First-principles data

Crystal	System	Functional	Remark	Reaction energy of the ligand's uptake [eV]
β-PbF2 (111) surface	reaction Pb* + PMe3(g) → Pb(PMe3)* at a top Pb atom (originally bonded to 7 F), 1.35 nm² supercell	HSE06-D3(BJ)//r2SCAN+rVV10	not checked against measurements	-0.84
amorphous form of HfOF2	reaction Hf(NMe2)2* + F* + HNMe2(g) → Hf(NMe2)3* + HF(g) at a top Hf atom (originally bonded to 6 F), 1.39 nm² supercell	r2SCAN+rVV10	not checked against measurements; one site of one small amorphous model	1.20
(01-12) surface of α-AlF3 at its hexacoordinate site	reaction Al* + F* + Hdmae(g) → Al(dmae)* + HF(g) (dmae = 2-dimethylaminoethoxide) at a top Al atom (originally bonded to 6 F), 1.92 nm² supercell	RPBE//r2SCAN+rVV10	not checked against measurements	0.54
SrF2(111)	reaction Sr(OiPr)* + F* + iPrOH(g) → Sr(OiPr)2* + HF(g) at a top Sr atom (originally bonded to 7 F), 1.29 nm² cell	r2SCAN+rVV10	not checked against measurements	0.70
5-coordinated surface site of ScF3 (100)	reaction Sc* + F* + NH3(g) → Sc(NH2)* + HF(g) at a top Sc atom (originally bonded to 5 F), 1.62 nm² supercell	HSE06-D3(BJ)//r2SCAN+rVV10	not checked against measurements; includes a rearrangement of the surface	1.02
GaF3(01-12) at its fivefold site	reaction Ga(C2H5)* + F* + C2H6(g) → Ga(C2H5)2* + HF(g) at a top Ga atom (originally bonded to 5 F), 2.01 nm² cell	r2SCAN+rVV10	not checked against measurements; a state may be metastable	2.31
CdF2(111) slab	reaction Cd(acac)* + F* + Sn(acac)2(g) → Cd(acac)2* + SnF(acac)(g) at a top Cd atom (originally bonded to 7 F), 1.50 nm² supercell	ωB97M-V//r2SCAN+rVV10	not checked against measurements	-0.11
fluorinated monoclinic ZrO2(-111), with 18.0 F per nm²	reaction Zr(acac)3* + F* + Hacac(g) → Zr(acac)4* + HF(g) at a top Zr atom (originally bonded to 6 F; already out on the surface, 6.4 Å from its lattice site), in a rebuilt form of the surface, 1.33 nm² cell	HSE06-D3(BJ)//r2SCAN+rVV10	not checked against measurements; a state may be metastable; crowded by its periodic images; the surface has many rebuilt forms, and lower ones may exist; the surface is metastable, as it has a lower form	0.68
MnCl2(10-14)	reaction Mn* + Cl* + HI(g) → MnI* + HCl(g) at a top Mn atom (originally bonded to 5 Cl), 1.58 nm² cell	RPBE//r2SCAN+rVV10	not checked against measurements	0.02
ZnF2(110) slab	reaction Zn* + F* + Htfac(g) → Zn(tfac)* + HF(g) (tfac = trifluoroacetylacetonate) at a top Zn atom (originally bonded to 5 F), 1.65 nm² supercell	rev-vdW-DF2//r2SCAN+rVV10	not checked against measurements	-0.22
fluorinated α-Al2O3(0001) with 10.2 F/nm²	reaction Al* + F* + CH3OH(g) → Al(OCH3)* + HF(g) at a top Al atom (originally bonded to 3 F and 3 O), 1.37 nm² cell of a rebuilt version of the surface	RPBE//r2SCAN+rVV10	not checked against measurements; the surface has many rebuilt forms, and lower ones may exist	-0.16
GaN(0001), with three F for every four top Ga atoms	reaction Ga* + F* + H2(g) → GaH* + HF(g) at a top Ga atom (originally bonded to 3 N and 3 F), 1.40 nm² cell	rev-vdW-DF2//r2SCAN+rVV10	not checked against measurements; the polar slab has an unscreened field	0.84